Calculated properties

MnFe2Co3 [P4/mmm, No. 123] | DFT-PBEsol | volume 11.1 Å³ per atom
Si3GeSn2 [I-4m2, No. 119] | DFT (r2SCAN) | volume 25.2 Å³ per atom
PdAl [R-3m, No. 166] | DFT-PBEsol | volume 14.1 Å³ per atom
NbV2Mo [C2] | DFT (r2SCAN) | volume 15.0 Å³ per atom
RhCu2In [P4/mmm, No. 123], +2.4% axial strain in the [001] direction | DFT-PBEsol | volume 14.1 Å³ per atom
OsTlOCl4 [C2/m, No. 12], +2% (100) biaxial strain | rVV10 | volume 22.7 Å³ per atom
Hg6STe5 [C222] | PET-OMAD-S (machine-learned potential) | volume 32.9 Å³ per atom
Ba2Ag5BiSe5S [Cm, No. 8] | PET-MAD-S 1.6+D3(BJ) (machine-learned potential) | volume 25.3 Å³ per atom
CdYAsSe [R3m, No. 160] | hybrid DFT (HSE06) | volume 31.7 Å³ per atom
Rb3K3TeS2Se3 [R3, No. 146] | DFT (r2SCAN) | volume 37.3 Å³ per atom
LiCa2AgI6 [R3, No. 146] | AM05 | volume 35.5 Å³ per atom
GeSi8C [R3m, No. 160], under an applied pressure of 8 GPa | SG4 | volume 16.8 Å³ per atom
Pd3Hg [I4/mmm, No. 139] | DFT (r2SCAN) | volume 16.1 Å³ per atom
Mn6N [P-31m, No. 162], +1.6% (0001) biaxial strain | DFT (LDA) | volume 9.7 Å³ per atom
Mg6ZnSe3Te4 [R3m, No. 160] | PET-MAD-S 1.6 (machine-learned potential) | volume 29.7 Å³ per atom
Hg5SSe4 [R3m] | DFT (r2SCAN) | volume 28.8 Å³ per atom